| crystal | symmetry | functional | result |
|---|---|---|---|
| Hf2Zr3TaN6 | C2/m | r2SCAN | mean Bader basin volume (Hf) 10.7 Å³; mean Bader basin volume (Zr) 11.6 Å³; mean Bader basin volume (Ta) 11.8 Å³; mean Bader basin volume (N) 12.0 Å³ |
| monoclinic CsTiPo2 | #15 | r²SCAN+rVV10 | mean Bader basin volume (Cs) 41.9 Å³; mean Bader basin volume (Ti) 14.7 Å³; mean Bader basin volume (Po) 57.1 Å³ |
| rhombohedral CuAu6Zn8 intermetallic | #148 | r2SCAN | mean Bader basin volume (Cu) 13.0 Å³; mean Bader basin volume (Au) 22.1 Å³; mean Bader basin volume (Zn) 13.8 Å³ |
| marcasite CoS2 | - | r2SCAN | mean Bader basin volume (Co) 9.7 Å³; mean Bader basin volume (S) 16.7 Å³ |
| hexagonal LiCaSn intermetallic | #187 | r2SCAN | mean Bader basin volume (Li) 4.1 Å³; mean Bader basin volume (Ca) 16.0 Å³; mean Bader basin volume (Sn) 54.9 Å³ |
| orthorhombic francium potassium chloride Fr4KCl5 | #71 | r²SCAN+rVV10 | mean Bader basin volume (Fr) 44.4 Å³; mean Bader basin volume (K) 23.6 Å³; mean Bader basin volume (Cl) 39.7 Å³ |
| GdSi3N5 | P212121 | r2SCAN | mean Bader basin volume (Gd) 15.9 Å³; mean Bader basin volume (Si) 3.1 Å³; mean Bader basin volume (N) 15.5 Å³ |
| cubic rubidium cadmium plutonium oxide Rb4CdPu3O12 | #229 | r²SCAN+U | mean Bader basin volume (Rb) 22.1 Å³; mean Bader basin volume (Cd) 15.1 Å³; mean Bader basin volume (Pu) 13.8 Å³; mean Bader basin volume (O) 14.3 Å³ |
| tetragonal iron aluminum oxide FeAlO4 | #109 | r²SCAN+U | mean Bader basin volume (Fe) 6.3 Å³; mean Bader basin volume (Al) 3.1 Å³; mean Bader basin volume (O) 11.2 Å³ |
| tetragonal TaPd12Zn3 intermetallic | #123 | r2SCAN | mean Bader basin volume (Ta) 12.5 Å³; mean Bader basin volume (Pd) 15.7 Å³; mean Bader basin volume (Zn) 11.4 Å³ |
| monoclinic C5H8O4 | #15 | r²SCAN+rVV10 | mean Bader basin volume (C) 7.0 Å³; mean Bader basin volume (H) 4.8 Å³; mean Bader basin volume (O) 16.0 Å³ |
| Y2ScP3 | I4/mmm | r2SCAN | mean Bader basin volume (Y) 14.6 Å³; mean Bader basin volume (Sc) 11.4 Å³; mean Bader basin volume (P) 29.8 Å³ |
| triclinic La3Ni2Rh4 intermetallic | #2 | r2SCAN | mean Bader basin volume (La) 19.3 Å³; mean Bader basin volume (Ni) 14.2 Å³; mean Bader basin volume (Rh) 18.5 Å³ |
| MgSb2H2F14 | Pnma | r2SCAN | mean Bader basin volume (Mg) 4.5 Å³; mean Bader basin volume (Sb) 8.2 Å³; mean Bader basin volume (H) 0.9 Å³; mean Bader basin volume (F) 16.3 Å³ |
| Cs2HgGaI3 | Immm | r²SCAN+rVV10 | mean Bader basin volume (Cs) 41.1 Å³; mean Bader basin volume (Hg) 35.4 Å³; mean Bader basin volume (Ga) 17.8 Å³; mean Bader basin volume (I) 54.9 Å³ |
| hexagonal potassium cobalt oxide K3CoO3 | #176 | r²SCAN+U | mean Bader basin volume (K) 20.5 Å³; mean Bader basin volume (Co) 14.8 Å³; mean Bader basin volume (O) 19.1 Å³ |
| orthorhombic Mo2Co3Ir3 intermetallic | #38 | r2SCAN | mean Bader basin volume (Mo) 12.4 Å³; mean Bader basin volume (Co) 10.9 Å³; mean Bader basin volume (Ir) 16.0 Å³ |
| RbHgInI2 | C2/m | r²SCAN+rVV10 | mean Bader basin volume (Rb) 29.5 Å³; mean Bader basin volume (Hg) 32.2 Å³; mean Bader basin volume (In) 28.6 Å³; mean Bader basin volume (I) 51.6 Å³ |
| triclinic V2OF5 | #1 | r²SCAN+U | mean Bader basin volume (V) 7.3 Å³; mean Bader basin volume (O) 15.0 Å³; mean Bader basin volume (F) 14.0 Å³ |
| triclinic Zn2(SO3)(SO4) | #2 | r2SCAN | mean Bader basin volume (Zn) 10.1 Å³; mean Bader basin volume (S) 7.3 Å³; mean Bader basin volume (O) 14.5 Å³ |
| monoclinic barium silver magnesium fluoride BaAg2MgF6 | #14 | r2SCAN | mean Bader basin volume (Ag) 19.4 Å³; mean Bader basin volume (Ba) 24.0 Å³; mean Bader basin volume (Mg) 4.5 Å³; mean Bader basin volume (F) 14.1 Å³ |
| rhombohedral La3Ni7Al2 intermetallic | #166 | r2SCAN | mean Bader basin volume (La) 20.2 Å³; mean Bader basin volume (Ni) 16.4 Å³; mean Bader basin volume (Al) 8.2 Å³ |
| KLi2NpBr6 | R3 | r²SCAN+U | mean Bader basin volume (K) 21.8 Å³; mean Bader basin volume (Li) 4.2 Å³; mean Bader basin volume (Np) 23.0 Å³; mean Bader basin volume (Br) 41.4 Å³ |
| tetragonal lanthanum rhodium indium silicide La2Rh5InSi2 | #127 | r2SCAN | mean Bader basin volume (La) 19.2 Å³; mean Bader basin volume (Rh) 19.6 Å³; mean Bader basin volume (In) 20.0 Å³; mean Bader basin volume (Si) 11.2 Å³ |
| trigonal cesium niobium oxide Cs3Nb5O14 | #157 | r2SCAN | mean Bader basin volume (Cs) 35.6 Å³; mean Bader basin volume (Nb) 11.3 Å³; mean Bader basin volume (O) 18.3 Å³ |
| orthorhombic strontium palladium germanide Sr3Pd2Ge3 | #63 | r2SCAN | mean Bader basin volume (Sr) 20.0 Å³; mean Bader basin volume (Pd) 25.1 Å³; mean Bader basin volume (Ge) 28.1 Å³ |
| cubic cobalt ruthenium phosphide CoRuP | #216 | r2SCAN | mean Bader basin volume (Co) 10.6 Å³; mean Bader basin volume (Ru) 15.1 Å³; mean Bader basin volume (P) 12.3 Å³ |
| CsBa2I5 | Immm | r²SCAN+rVV10 | mean Bader basin volume (Cs) 44.3 Å³; mean Bader basin volume (Ba) 28.8 Å³; mean Bader basin volume (I) 55.5 Å³ |
| tetragonal Rh3Cu4 intermetallic | #139 | r2SCAN | mean Bader basin volume (Rh) 14.4 Å³; mean Bader basin volume (Cu) 11.2 Å³ |
| EuIrGe2 | Cmcm | r2SCAN | mean Bader basin volume (Eu) 19.5 Å³; mean Bader basin volume (Ir) 23.4 Å³; mean Bader basin volume (Ge) 19.5 Å³ |
| tetragonal RhPdZnAl intermetallic | #99 | r2SCAN | mean Bader basin volume (Rh) 19.3 Å³; mean Bader basin volume (Pd) 18.7 Å³; mean Bader basin volume (Zn) 11.0 Å³; mean Bader basin volume (Al) 5.4 Å³ |
| Sc6C2AsSe3 | C2/m | r2SCAN | mean Bader basin volume (Sc) 10.5 Å³; mean Bader basin volume (C) 19.8 Å³; mean Bader basin volume (As) 27.2 Å³; mean Bader basin volume (Se) 27.8 Å³ |